amorphous InGaZnO_x (In/Ga/Zn molar ratio 3/1/2), O atom (neighbours Ga at 1.85 Å (which has 5 O), Zn at 1.97 Å (4 O), Zn at 2.02 Å (4 O), In at 2.25 Å (4 O); 2.87 Å from the defect) at an O vacancy (charge 0; the missing O was bonded to 2 In and 1 Ga; nearest metals In at 1.5 Å, In at 1.6 Å, Ga at 2.9 Å, Ga at 3.1 Å and In at 3.4 Å) by r2SCAN (remark: such values missed their lab check; a learned potential made the glass; it may ionize in a larger cell; includes a lasting rearrangement of the glass) -> ¹⁷O C_Q 3.26 MHz, electric-field-gradient (EFG) asymmetry η 0.68
gas-phase dissociation Si(NMe2)3(OiPr) → Si(NMe2)3 + OiPr by r²SCAN-D4//ωB97X-D3(BJ) (remark: not checked against measurements) -> ΔE_diss(0 K) 4.89 eV
amorphous SiO2 (OH/Si = 1/6, modeled as Si36O75H6), one Kr atom, at the bottleneck of one simulation cell, within a ring of 9 Si and 9 O, centered 2.09 Å from the nearest atom of the unperturbed glass, shortest contact Kr···O 2.74 Å by transition-state theory on r²SCAN+rVV10 (remark: not checked against measurements; the glass is a bond-switching model; may hold only below about 10^5 Pa; uncertain by an order of magnitude or more; a real film may be far more permeable) -> base-10 logarithm of the gas permeability of that cell in mol/(m·s·Pa) at 25 °C in the dilute limit -45.2
β-Ga2O3(010) slab with a fluorinated surface holding 11.6 F per nm², reaction Ga* + 3 F* + pyridine(g) → Ga vacancy + GaF3(py)(g) (py = pyridine) at a top Ga atom (originally bonded to 3 F and 2 O), 1.37 nm² slab cell by HSE06-D3(BJ)//r²SCAN+rVV10 (remark: not checked against measurements; the surface is metastable, as it has a lower form) -> overall reaction energy per atom removed 2.58 eV